Simulation summary

Task: estimate the r2SCAN+rVV10 result for Cs4Ac3BiS8 [R-3m].
Answer: average Bader charge of Cs 0.79 e, average Bader charge of Bi 1.37 e, average Bader charge of Ac 2.06 e and average Bader charge of S -1.34 e

Task: estimate the r2SCAN+U result for NiPuF6 [R-3].
Answer: average Bader charge of Ni 1.54 e, average Bader charge of Pu 2.80 e and average Bader charge of F -0.72 e

Q: What does r2SCAN give for orthorhombic BaPdIn [Pbcm, No. 57]?
A: The average Bader charge of Ba is 1.14 e, the average Bader charge of Pd is -1.04 e and the average Bader charge of In is -0.10 e.

Q: What does r2SCAN+rVV10 give for Rb2AgLuCl6 [Fm-3m]?
A: The average Bader charge of Rb is 0.90 e, the average Bader charge of Ag is 0.65 e, the average Bader charge of Lu is 2.11 e and the average Bader charge of Cl is -0.76 e.